First-principles data

Task: estimate the r²SCAN result for hexagonal Ba-Pt-In compound BaPt₃In₂ in P6/mmm.
Answer: atomic volume 23 A^3/atom

Task: estimate the r²SCAN result for rhombohedral bismuth scandium zirconium oxide (Bi₁₅ScZr₁₆O₅₆) in R3̄m.
Answer: net magnetic moment μ 0.0 μ_B/atom